First-principles data

## tungsten niobium carbide (WNbC2) (space group P4/mmm), on the lattice of TaNbC2
DFT (PBEsol) results
density of states within about 0.2 eV of the Fermi level: 0.424 states/eV per atom
mean Fermi velocity: 7.819 10⁵ m/s
shear modulus (Hill average): 184.0 GPa
Young's modulus (Hill average): 459.4 GPa
elastic constant C11: 527.2 GPa
elastic constant C12: 253.8 GPa

## Sb2S2Te (space group I4/mmm), at 1.5 GPa
r2SCAN meta-GGA results
remark: doubtful
density of states within about 0.2 eV of the Fermi level: 0.107 states/eV per atom

## CuSn4 (space group Ccce), +3% biaxial strain in the (010) plane
r2SCAN+D3(BJ) results
remark: doubtful
density of states within about 0.2 eV of the Fermi level: 0.448 states/eV per atom
energy relative to the unstrained cell: 14.27 meV/atom

## TaNbCo6 intermetallic (space group P4/mmm), +2.4% biaxial strain in the (100) plane
DFT-LDA results
density of states within about 0.2 eV of the Fermi level: 1.086 states/eV per atom
energy relative to the unstrained cell: 16.74 meV/atom
mean in-plane stress, positive in tension: 8.904 GPa

## Ag, -1.5% uniaxial strain along [110]
DFT (PBEsol) results
density of states within about 0.2 eV of the Fermi level: 0.262 states/eV per atom
mean Fermi velocity: 14.16 10⁵ m/s
energy relative to the unstrained cell: 1.014 meV/atom
uniaxial stress, positive in tension: -1.609 GPa

## tungsten molybdenum nitride (WMo3N4) (space group P-6m2)
DFT (PBE) results
density of states within about 0.2 eV of the Fermi level: 0.359 states/eV per atom

## Fe3NiB2 (space group Fmm2), +2% biaxial strain in the (001) plane, other dimensions held
DFT (PBEsol) results
density of states within about 0.2 eV of the Fermi level: 0.674 states/eV per atom
spin polarisation near the Fermi level: -16.37 %
largest spin moment on one atom: 2.006 μB

## Ta2NbSi6 (space group C222)
DFT (PBEsol) results
density of states within about 0.2 eV of the Fermi level: 0.372 states/eV per atom

## ScTaV2Re2 intermetallic (space group Imm2), at 4 GPa
WC results
density of states within about 0.2 eV of the Fermi level: 0.458 states/eV per atom

## titanium chloride (TiCl2) (space group P-3m1)
rVV10 results
density of states within about 0.2 eV of the Fermi level: 0.762 states/eV per atom
mean Fermi velocity: 2.850 10⁵ m/s
spin polarisation near the Fermi level: 13.91 %
largest spin moment on one atom: 0.230 μB

## MoSi2-type Au2Al (space group I4/mmm), at 12 GPa
DFT (PBEsol) results
density of states within about 0.2 eV of the Fermi level: 0.227 states/eV per atom
mean Fermi velocity: 11.64 10⁵ m/s

## MgPtO2 (space group R-3m)
SCAN results
density of states within about 0.2 eV of the Fermi level: 0.803 states/eV per atom
mean Fermi velocity: 2.486 10⁵ m/s

## heazlewoodite (Ni3S2)
LDA (VWN) results
density of states within about 0.2 eV of the Fermi level: 0.412 states/eV per atom

## bismuth iodide (BiI) (space group F-43m)
r2SCAN+D3(BJ) results
density of states within about 0.2 eV of the Fermi level: 1.243 states/eV per atom
mean Fermi velocity: 3.658 10⁵ m/s
energy relative to the C2/m structure: 1046 meV/atom

## cobalt nickel antimonide (Co3Ni3Sb2) (space group P4mm), +1% uniaxial strain along [100], other dimensions held
DFT (PBEsol) results
density of states within about 0.2 eV of the Fermi level: 0.758 states/eV per atom
spin polarisation near the Fermi level: -23.97 %
largest spin moment on one atom: 0.568 μB
energy relative to the unstrained cell: 1.132 meV/atom
uniaxial stress, positive in tension: 3.108 GPa

## Ni4GeSi3 (space group R3), -1.2% biaxial strain in the (0001) plane
DFT (PBEsol) results
density of states within about 0.2 eV of the Fermi level: 0.360 states/eV per atom
energy relative to the unstrained cell: 2.949 meV/atom
mean in-plane stress, positive in tension: -3.249 GPa